Simulation summary

* SbTeSe (C2/m): r2SCAN+D4 density 5.90 g/cm³, decomposition energy ΔEd (compound minus competing phases) 48 meV atom⁻¹
* InSn4Sb7 (P3m1): r2SCAN+rVV10 density 5.78 g/cm³, decomposition energy ΔEd (compound minus competing phases) 95 meV atom⁻¹, cohesive energy of the solid 2.95 eV per atom, DOS at EF 0.17 per eV per atom
* InGa3As4 (P-43m): r2SCAN+rVV10 density 5.43 g/cm³, decomposition energy ΔEd (compound minus competing phases) 20 meV atom⁻¹, cohesive energy of the solid 3.40 eV per atom
* perovskite sodium antimonate (Pnma): r²SCAN density 5.67 g/cm³, decomposition energy ΔEd (compound minus competing phases) 49 meV atom⁻¹, cohesive energy of the solid 4.17 eV per atom [experiment: NaSbO3 (R-3): density = 4.8 g/cm³ (powder, commercial grade, about 95% pure)]
* Cu9Sc5Se12 (Pm): r2SCAN+rVV10 density 5.76 g/cm³, decomposition energy ΔEd (compound minus competing phases) 29 meV atom⁻¹, cohesive energy of the solid 4.49 eV per atom
* ThOs2 (P63/mmc): r²SCAN density 17.85 g/cm³, decomposition energy ΔEd (compound minus competing phases) -54 meV atom⁻¹, cohesive energy of the solid 7.65 eV per atom, DOS at EF 0.86 per eV per atom
* Ti4SiC3 (P63/mmc): r²SCAN density 4.59 g/cm³, decomposition energy ΔEd (compound minus competing phases) -2 meV atom⁻¹, cohesive energy of the solid 6.72 eV per atom, DOS at EF 0.35 per eV per atom [experiment: density = 4.59 g/cm³ (theoretical density from lattice parameters)]
* Dy2MgGe2 (P4/mbm): r²SCAN density 7.42 g/cm³, decomposition energy ΔEd (compound minus competing phases) -28 meV atom⁻¹, DOS at EF 0.26 per eV per atom
* Y4Te2Se3 (P-3m1): vdW-DF3-opt2 density 5.70 g/cm³, decomposition energy ΔEd (compound minus competing phases) 87 meV atom⁻¹, DOS at EF 0.28 per eV per atom
* SnTaS2 (P63/mmc): r2SCAN+rVV10 density 7.29 g/cm³, decomposition energy ΔEd (compound minus competing phases) -19 meV atom⁻¹, cohesive energy of the solid 5.46 eV per atom, DOS at EF 0.24 per eV per atom [experiment: density = 7.31 g/cm³ (density from cell, neutron powder diffraction)]
* TiNbCN (R3m): r²SCAN density 6.65 g/cm³, cohesive energy of the solid 7.11 eV per atom, DOS at EF 0.385 per eV per atom
* CuCr5S8 (F-43m): r²SCAN density 3.91 g/cm³, decomposition energy ΔEd (compound minus competing phases) 15 meV atom⁻¹, cohesive energy of the solid 4.16 eV per atom, DOS at EF 0.35 per eV per atom
* CoAlB4 (Cmmm): r²SCAN density 4.39 g/cm³, decomposition energy ΔEd (compound minus competing phases) 217 meV atom⁻¹, cohesive energy of the solid 5.48 eV per atom, DOS at EF 0.26 per eV per atom
* Cu2MgO4 (I41/a): r²SCAN density 5.33 g/cm³, decomposition energy ΔEd (compound minus competing phases) 12 meV atom⁻¹, cohesive energy of the solid 4.27 eV per atom
* Ta3SeS8 (P21/m): vdW-DF-cx density 6.58 g/cm³, decomposition energy ΔEd (compound minus competing phases) -13 meV atom⁻¹, DOS at EF 0.14 per eV per atom
* chalcopyrite CuBTe2: r²SCAN density 6.32 g/cm³, decomposition energy ΔEd (compound minus competing phases) 146 meV atom⁻¹, cohesive energy of the solid 3.56 eV per atom
* sodium sulfite (P-3): optB86b-vdW density 2.65 g/cm³, decomposition energy ΔEd (compound minus competing phases) 30 meV atom⁻¹ [experiment: density = 2.63 g/cm³ (printed as specific gravity)]
* iron oxyfluoride (P21/m): r2SCAN+U+rVV10 density 4.95 g/cm³ [experiment: FeOF (rutile, P42/mnm): density = 4.53 g/cm³ (directly observed density)]
* Pb4Sn2TaAsO13 (Pmn21): r²SCAN density 8.84 g/cm³, decomposition energy ΔEd (compound minus competing phases) 40 meV atom⁻¹, cohesive energy of the solid 4.92 eV per atom
* Mg2AuAlO4 (P2/m): r2SCAN+rVV10 density 6.81 g/cm³, decomposition energy ΔEd (compound minus competing phases) 69 meV atom⁻¹, cohesive energy of the solid 5.35 eV per atom
* InNb3Te2I6 (P3m1): r2SCAN+rVV10 density 5.33 g/cm³, decomposition energy ΔEd (compound minus competing phases) 137 meV atom⁻¹, cohesive energy of the solid 3.55 eV per atom
* Li2C2O4 (P21/c): r²SCAN density 2.27 g/cm³, decomposition energy ΔEd (compound minus competing phases) 65 meV atom⁻¹, cohesive energy of the solid 5.43 eV per atom
* PtO2 (Pbcn): r²SCAN density 11.72 g/cm³, cohesive energy of the solid 4.38 eV per atom [experiment: PtO2 (P-3m1): density = 10.2 g/cm³]
* Ba2Ge (Pnma): r²SCAN density 4.92 g/cm³, decomposition energy ΔEd (compound minus competing phases) -67 meV atom⁻¹, cohesive energy of the solid 3.29 eV per atom